Computed values

Crystal; Symmetry; Functional; Atomic volume [Å³ per atom]
In3Se2SF3; R32; PBEsol; 18.1